Simulation summary

r²SCAN run on melt-quenched amorphous InGaZnO4 (quench rate 3 K/ps), O atom (bonded to 1 In, 2 Ga and 1 Zn; 3.82 Å from the defect) at interstitial H (charge +1; as a hydroxyl; nearest metals Zn at 2.4 Å, Zn at 2.5 Å, In at 2.6 Å, In at 2.8 Å and Ga at 3.3 Å) (remark: not checked against measurements; a learned potential made the glass; without the cell's charged background, about 0.2 eV higher per unit of positive charge; with the core hole its sign may differ) finished: ΔE_B(O 1s, initial state) with respect to the pristine-film O average = 0.02 eV, defect-induced initial-state shift in the O 1s binding energy of the same atom = 0.09 eV